Calculated properties

Calculations on ScCrSi (space group Pnma) with DFT (PBE) yield a calculated band gap of 0.00 eV. Calculations on Rb2Mn3S4 (space group P1) (transition: Curie) with r2SCAN+U linear response yield a Curie-Weiss temperature by linear response of -1317 K. Calculations on RbAuTeO6 (space group Imma) with r2SCAN meta-GGA yield a volume of 14.5 Å³ per atom. With DFT (PBE), we obtain for Y3Sc3NiTe2 (space group P-62m) a density of 5.43 g/cm³, an energy above competing phases of -11 meV/atom, a cohesive energy of 4.58 eV/atom and a states at Fermi level of 1.45 per eV per atom. With r2SCAN meta-GGA, we obtain for MnCoBe4 (space group F-43m) a calculated band gap of 0.00 eV. With r2SCAN meta-GGA, we obtain for CsBiP2O7 (space group Cm) a magnetic moment of 0.00 μB per atom. With r2SCAN meta-GGA, we obtain for TiTa4As3P2 (space group P63/mmc) a density of 10.55 g/cm³, an energy above competing phases of 23 meV/atom, a cohesive energy of 6.04 eV/atom and a states at Fermi level of 0.26 per eV per atom. Calculations on aluminium orthophosphate (space group C222) with r2SCAN meta-GGA yield a formation energy of -2.83 eV per atom. Experiment gives AlPO4 (berlinite, P3121) a formation enthalpy of -1733.4 kJ/mol, or -2.9942 eV/atom (298.15 K). With r2SCAN meta-GGA, we obtain for Na5VO4F2 (space group P2_1/c) a volume of 14.4 Å³ per atom. Calculations on AlRh(BO3)2 (space group R-3) with r2SCAN+rVV10 yield a density of 4.89 g/cm³, an energy above competing phases of 5 meV/atom and a cohesive energy of 6.33 eV/atom. Calculations on RhMo(OH)6 (space group R3) with r2SCAN+U+rVV10 yield a volume of 8.0 Å³ per atom. With r2SCAN meta-GGA, we obtain for Mn2Ni2N (space group P4/mmm) a formation energy of -0.22 eV per atom.